According to transition-state theory on optB88-vdW//r²SCAN+rVV10, the reaction O-H* + Ru(EtCp)2 → O-Ru(EtCp)* + EtCpH (Ru(EtCp)2 = bis(ethylcyclopentadienyl)ruthenium) at a full inhibitor layer of (dimethylamino)trimethylsilane (bound by SiMe3(NMe2) + H* → SiC3H9* + C2H7N; 2.0 per nm²), less one molecule per cell, on OH- and NH-terminated β-Si3N4(0001) (6.0 OH/nm², 6.0 NH/nm²) (cell footprint 1.50 nm², gas pressure set to 10 Pa) (remark: not checked against measurements; the slab has a lower form; with estimated vibrations) has a Arrhenius activation energy of desorption of the gaseous product (250 °C) of 1.56 eV and a log10 of the rate constant of desorption of the gaseous product in s⁻¹ (250 °C) of 4.7.
According to transition-state theory on rev-vdW-DF2//r²SCAN+rVV10, the reaction O-H* + RuCp2 → O-Ru(C5H5)* + CpH (RuCp2 = bis(cyclopentadienyl)ruthenium) at a full inhibitor layer of bis(dimethylamino)dimethylsilane (bound by SiMe2(NMe2)2 + H* → SiC4H12N* + C2H7N; 2.1 per nm²) on amorphous SiO2 with 4.1 OH per nm² (1.45 nm² cell, gas at 10 Pa) (remark: not checked against measurements; one patch of a glass that a learned potential made; the separated products may be too high; the slab has a lower form; with estimated vibrations) has a Arrhenius activation energy of desorption of the gaseous product (250 °C) of 0.99 eV and a log10 of the rate constant of desorption of the gaseous product in s⁻¹ (250 °C) of 8.4.